La2FeTe4 [Immm, orthorhombic] was studied in r2SCAN+rVV10, where its mass per unit volume equals 6.86 g/cm^3, its E_hull (compound itself excluded from the hull) equals 49 meV atom⁻¹, its crystal binding energy relative to isolated atoms equals 4.70 eV/atom and its N(EF) equals 0.23 per eV per atom.